Computed values

| compound | system | method | remark | (-1/-2) charge transition level above the Si VBM [eV] |
|---|---|---|---|---|
| B on Si's site with added H near the SiO2/Si(001) interface, model 3 | 3.5 Å into the Si from interface 1 | HSE06 | one site in one model; one charge is only metastable; its depth differs with its charge; this method missed its lab check | 1.48 |